Calculated properties

hydroxylated (0001) slab of wurtzite ZnO (bridging OH: 5.6 nm⁻²), N atom (in C9H17N2Zr; bonded to 2 C and Zr, and to Zn of the surface; one of 2 alike) of the adsorbed product of the step O-H* + ZrCp(NMe2)3 → O-Zr(C5H5)(NMe2)2* + HNMe2, 0.92 nm⁻² coverage; HSE06 ΔSCF on r²SCAN+rVV10 geometries (remark: not checked against measurements; the slab has an unscreened polarization field; the product may have lower forms); core-level N 1s binding-energy shift (relative to N bonded to 2 C and Zr in gaseous ZrCp(NMe2)3, a mean over 3 such atoms): -1.85 eV
amorphous oxide of Ga and Zn in the atomic ratio 1:2, O atom (bonded to 2 Ga and 2 Zn at 1.92 to 2.07 Å), quenched, defect-free, sample ID 7; LAK on r²SCAN geometries (remark: such values missed their lab check; a learned potential made the glass); quadrupole coupling C_Q of ¹⁷O: -2.57 MHz
GaAs:Mn (F-43m, N_Mn = 6.9×10²⁰ cm⁻³, 3.12% of Ga sites), neutral impurities periodically arranged on sites of -43m symmetry, undoped crystal's r2SCAN cell dimensions, no spin-orbit interaction; r2SCAN (remark: not checked against measurements; the mass is rough, as the band is strongly mixed); band velocity relative to the undoped band's (corrected for the array's band folding, at the Fermi surface): 0.94
Si2H6* → SiH3SiH2* + H* step on an Rh(111) slab with 2.5 Me-amd per nm² already adsorbed, 1.57 nm² cell, Me-amd: N,N'-dimethylacetamidinate; RPBE//rev-vdW-DF2 (remark: the saddle has no imaginary mode on a rigid slab; the saddle is mainly another motion than the bond's breaking; further bonds break past the saddle); energy of the transition state relative to the gas-phase reactant: 0.92 eV
wurtzite GaN, defect pair of Sc at the Ga position and an interstitial Be atom, defect charge of +2; r2SCAN; Bader charge of N (one atom 0.3 Å from the defect's centre): -1.90 e; Bader charge of Ga (mean over 2 atoms 2.0 Å from the defect's centre): 1.57 e; Bader charge of Ga (one atom 2.2 Å from the defect's centre): 1.60 e; Bader charge of N (mean over 2 atoms 3.0 Å from the defect's centre): -1.84 e; Bader charge of N (one atom 3.1 Å from the defect's centre): -1.65 e; Bader charge of N (mean over 3 atoms 3.3 Å from the defect's centre): -1.64 e
orthorhombic SiTi (No. 62), Mg at the Si position; r2SCAN (remark: not checked against measurements); solution energy (against bulk Mg and bulk Si): 2.72 eV
diamond cubic Si, defect pair of Pt at a substitutional site and S at a substitutional site, charge +1, spin 1/2, about C1 symmetry, nucleus: Si with 4 Si at 2.35 to 2.37 Å, 5.97 Å from the atom with the most spin; DD-PBE0 on HSE06 geometries; net spin on the atom (in its Voronoi cell): 0.025 electrons
polar o-phase (Pca21) Hf0.5Zr0.5O2 (011) film with 8 layers of metal ions and vacuum on both sides, polar axis along c, alternating Hf and Zr planes, 1 NH2⁻ adsorbed on the positive surface and 1 H⁺ on the negative surface per 37 Å² cell; LDA on r²SCAN+rVV10 geometries (remark: not checked against measurements; the bare film is only metastable); energy change from the bare film (per pair of charges put on the faces, taking up NH3, negative if favorable): -2.331 eV
4H-SiC (P63mc), Mg on Si's site next to interstitial O, 4H polytype, charge 0, on the C site with 4 Si at 1.88 to 1.90 Å and the Si site with 4 C at 1.88 to 1.89 Å; r2SCAN; Bader charge of Si (mean over 2 atoms 3.6 Å from the defect's centre): 2.75 e; Bader charge of C (mean over 2 atoms 3.7 Å from the defect's centre): -2.74 e; Bader charge of Si (one atom 3.9 Å from the defect's centre): 2.71 e; Bader charge of C (one atom 4.2 Å from the defect's centre): -2.68 e; Bader charge of C (one atom 4.3 Å from the defect's centre): -2.69 e
beta-Ga2O3 (No. 12), defect pair of Li at the Ga position and an O monovacancy, Ga site with 4 O neighbours at a mean 1.84 Å and O site with 3 Ga neighbours at a mean 1.91 Å, magnetic moment 2 μ_B at q = +2 and 1 μ_B at q = +1; DD-r²SCAN (remark: such values missed their lab check); emission width at 0 K (electron capture at charge +2): 0.61 eV
amorphous oxide of In and Ga in the atomic ratio 1:2, O atom (of a hydroxyl; neighbours Ga at 1.97 Å (which has 5 O), Ga at 1.99 Å (6 O); H at 0.970 Å; 0.97 Å from the defect) at interstitial H (charge +1; as a hydroxyl; nearest metals Ga at 2.5 Å, Ga at 2.5 Å, Ga at 2.7 Å, Ga at 3.3 Å and Ga at 3.5 Å); r²SCAN with a full core hole (remark: such values missed their lab check; a learned potential made the glass); shift of the onset of the O K-edge absorption (relative to the same atom without the defect): 1.41 eV; shift of the centroid of the O K-edge absorption (relative to the same atom without the defect): 0.75 eV
bixbyite In2O3, defect pair of Ge at the In position and Zn at the In position, charge +1, spin 1/2, on the In site with 6 O at a mean 2.18 Å and the In site with 6 O at a mean 2.19 Å, about C1 symmetry, nucleus: O with 1 Zn at 2.19 Å and 3 In at 2.26 to 2.43 Å, with the most spin; PBEsol on HSE06 geometries (remark: a lower, rearranged state exists); isotropic ¹⁷O hyperfine coupling a: -26.9 MHz; axial ¹⁷O hyperfine coupling b (A∥ = a + 2b): -64.4 MHz; quadrupole coupling eQVzz/h of ¹⁷O: -7.60 MHz; net spin on the atom (in its Voronoi cell): 0.433 electrons
elementary step SiH2I2* → SiHI2* + H* on the Ni/Si-terminated NiSi(111) surface precovered by 0.6 iPr-dad nm⁻², 1.54 nm² cell, iPr-dad: 1,4-diisopropyl-1,4-diazabutadiene; rev-vdW-DF2 (remark: not checked against measurements; an adsorbed state may be short-lived); reaction energy (each species adsorbed separately): -0.10 eV
W2C (P-31m), Sc migration by the vacancy mechanism, on W's site, paired with a vacancy of W, rich limits set by the pure elements or spontaneous vacancies, ignoring other compounds; r2SCAN (remark: this method missed its lab check; diffusion in real samples may be far faster); activation energy of diffusion with equilibrium vacancies (W-rich): 4.53 eV; activation energy of diffusion with equilibrium vacancies (C-rich): 4.49 eV
WC-type NTa, defect pair of Mo at the Ta position and a Ta monovacancy, in the energetically most favorable arrangement on its migration route; RPBE (remark: a rival form or path lies close; not checked against measurements); relaxation volume: -5.5 Å³
a-InGaZnO4 (low density, 4.75 g/cc), O atom (bonded to 1 In, 1 Ga and 1 Zn; 3.79 Å from the defect) at an O vacancy with one H 4.1 Å away (charge +1; as H on metal; the missing O was bonded to 2 Ga and 1 Zn; the metals nearest to the vacant site are Zn at 2.0 Å, Ga at 2.5 Å, Ga at 3.3 Å, In at 3.6 Å and In at 3.7 Å); HSE06 on r²SCAN geometries (remark: such values missed their lab check; a learned potential made the glass; includes a lasting rearrangement of the glass); quadrupole coupling C_Q of ¹⁷O: 3.79 MHz